- orthorhombic InB4P5 (Imm2), Si-on-In substitution (SiIn), 1 in 5: r2SCAN substitution energy -0.31 eV
- cubic SrPt4Ge12 (Im-3), Al-on-Ge substitution (AlGe), 1 in 24: HSE06 (remark: doubtful: this method may have relaxed the cell to another structure than the given one) substitution energy -0.06 eV
- CaC6 (R-3m), La substituting for Ca, 1 in 8: r2SCAN+rVV10 (remark: doubtful) substitution energy -0.41 eV
- monoclinic Pd4AgO8 (C2/m), N-on-O substitution (NO) (site 2 of 3), 1 in 16: SevenNet-0 (machine-learned potential) (remark: doubtful) substitution energy 2.60 eV
- Ti6FeIn2 (P-62m), W substituting for Ti (13-fold site), 1 in 18: PET-OMAD-S (machine-learned potential) substitution energy 0.96 eV
- VNi2Si3 (P-4m2), Mo substituting for V, 1 in 4: HSE06 substitution energy 1.05 eV
- cubic MnRhCoGe (F-43m), Pt-on-Rh substitution (PtRh), 1 in 8: PBEsol substitution energy 0.43 eV
- tetragonal MgZr2In (P4/mmm), Sn-on-In substitution (SnIn), 1 in 8: r2SCAN+SOC (remark: doubtful: it includes the strain energy of another functional's geometry) substitution energy -0.39 eV
- orthorhombic SrIr2B2 (Fddd), Al-on-B substitution (AlB), 1 in 12: r2SCAN substitution energy 0.68 eV
- orthorhombic HfPtGe (Pnma), Si-on-Ge substitution (SiGe), 1 in 8: PET-OMat-S (machine-learned potential) substitution energy -0.64 eV
- alpha-Sn (Fd-3m), Ni substituting for Sn, 1 in 32: r2SCAN (remark: doubtful) substitution energy 1.56 eV
- Pd3Se2 (R3), P substituting for Se, 1 in 14: r2SCAN+SOC (remark: doubtful: it includes the strain energy of another functional's geometry) substitution energy -0.21 eV
- chalcopyrite ZnSnAs2, Pt-on-Zn substitution (PtZn), 1 in 8: HSE06 (remark: doubtful: it includes the strain energy of another functional's geometry) substitution energy 1.13 eV
- triclinic Pb4S2SeTe (P-1), Bi-on-Te substitution (BiTe), 1 in 4: AM05 (remark: doubtful: it includes the strain energy of another functional's geometry) substitution energy 1.66 eV
- cubic TiCr2 (Fd-3m), Be-on-Cr substitution (BeCr), 1 in 16: HSE06 substitution energy -0.18 eV
- stannite-type Cu2CdSnSe4, As-on-Se substitution (AsSe), 1 in 16: r2SCAN+D3(BJ) (remark: doubtful: it includes the strain energy of another functional's geometry) substitution energy 1.08 eV